DFT results

the reaction AlF3* → AlF2* + F* on Ir(111); rev-vdW-DF2; breaking Al-F bond distance at the TS: 2.88 angstrom; imaginary frequency of the transition state (magnitude, rigid slab): 95 cm^-1; Bader charge on the adsorbate in the transition state (net): 0.08 e; change in forward activation energy on including zero-point energy: -0.02 eV
the reaction AlClF2* → AlClF* + F* on Al-terminated γ-TiAl(110); rev-vdW-DF2; breaking Al-F bond distance at the TS: 3.25 angstrom; imaginary frequency of the transition state (magnitude, rigid slab): 115 cm^-1; Bader charge on the adsorbate in the transition state (net): -1.66 e; change in forward activation energy on including zero-point energy: -0.02 eV
loss of one F atom from adsorbed AlCl3F to the surface, forming AlCl3* and F*, on Al-terminated RuAl(100); rev-vdW-DF2; breaking Al-F bond distance at the TS: 3.36 angstrom; imaginary frequency of the transition state (magnitude, rigid slab): 97 cm^-1; Bader charge on the adsorbate in the transition state (net): -1.39 e; change in forward activation energy on including zero-point energy: -0.02 eV
the reaction Al(CH3)2F* → Al(CH3)2* + F* on Al-terminated Al3Ta(110); rev-vdW-DF2; breaking Al-F bond distance at the TS: 2.78 angstrom; imaginary frequency of the transition state (magnitude, rigid slab): 101 cm^-1; change in forward activation energy on including zero-point energy: -0.04 eV
the reaction Al(C2H5)F* → Al(C2H5)* + F* on Al-terminated Al3Ti(110); rev-vdW-DF2; breaking Al-F bond distance at the TS: 2.69 angstrom; imaginary frequency of the transition state (magnitude, rigid slab): 90 cm^-1; Bader charge on the adsorbate in the transition state (net): -0.95 e; change in forward activation energy on including zero-point energy: -0.01 eV
AlFI2* → AlI2* + F* on Al/Ir-terminated IrAl(110); rev-vdW-DF2 (remark: further bonds break past the saddle); breaking Al-F bond distance at the TS: 3.42 angstrom; imaginary frequency of the transition state (magnitude, rigid slab): 15 cm^-1; Bader charge on the adsorbate in the transition state (net): -0.12 e; change in forward activation energy on including zero-point energy: -0.01 eV
the reaction AlF* → Al* + F* on Rh(211); rev-vdW-DF2; breaking Al-F bond distance at the TS: 2.66 angstrom; imaginary frequency of the transition state (magnitude, rigid slab): 178 cm^-1; Bader charge on the adsorbate in the transition state (net): 0.81 e; change in forward activation energy on including zero-point energy: -0.02 eV
AlF_ads → Al_ads + F_ads on the (110) surface of tungsten; rev-vdW-DF2; breaking Al-F bond distance at the TS: 2.63 angstrom; imaginary frequency of the transition state (magnitude, rigid slab): 102 cm^-1; Bader charge on the adsorbate in the transition state (net): 0.09 e; change in forward activation energy on including zero-point energy: -0.02 eV